Calculated properties

Cu2CdSnTe3S [Cm] was studied in PBEsol, where its transverse speed of sound in a polycrystal equals 1.868 km/s and its elastic Debye temperature equals 208.0 K. Within PBEsol, CaIrRuSi2 [I-4m2] is found to have a lowest optical phonon at the zone centre (negative if imaginary) of 161.3 cm⁻¹. TiRuW2N4 [Pmm2] was studied in PBEsol, where its formation energy equals -0.54 eV per atom. Ta5NbN6 [I4/mmm] was studied in PET-OMAD-S (machine-learned potential), where its bulk modulus equals 288 GPa.